Calculated properties

Within transition-state theory on ωB97M-V//r2SCAN+rVV10, the reaction O-H* + MoCp2H2 → O-MoH(C5H5)2* + H2 (MoCp2H2 = bis(cyclopentadienyl)dihydridomolybdenum) at a full inhibitor layer of bis(dimethylamino)dimethylsilane (bound by SiMe2(NMe2)2 + H* → SiC4H12N* + C2H7N; 2.1 per nm²), less one molecule per cell, on OH-terminated amorphous SiO₂ (4.1 OH nm⁻²) (in-plane cell area 1.45 nm², pressure of the gas 10 Pa) (remark: not checked against measurements; a spectator ligand has slipped on or left its metal; includes a rearrangement of the surface; one patch of a glass that a learned potential made; the reference layer relaxed to a lower form; the slab has a lower form; with estimated vibrations) is found to have a k_B T² d ln k/dT for the reaction from the adsorbed state at 250 °C of 2.74 eV, a log10 k_fwd (k_fwd in s⁻¹, adsorbed reactant) at 250 °C of -13.6, a log10 of the reverse rate constant in s⁻¹ at 250 °C of -11.1 and a log10 of the reactive uptake coefficient at 250 °C of -23.3.